Calculated properties

With PBEsol, we obtain for a complex of carbon at an interstitial site and an aluminum-site vacancy in Al3Ta (#139) (V_Al on the 2b site, D0₂₂ type) (remark: not checked against measurements) an E_f − E_f,min for C sites, Al-rich limit bounded by zero native defect formation energy of 1.00 eV, an E_f − E_f,min for C sites, Ta-rich limit bounded by zero native defect formation energy of 0.24 eV and a formation energy above that of the most favorable C site, for chemical potentials at the middle of their allowed range of 0.62 eV.